Formula & Space group & Theory & net spin moment [μ_B/atom] \\
\hline
Pt₂RhCo₄Ni & P4/mmm & DFT-HSE06 & 1.40 \\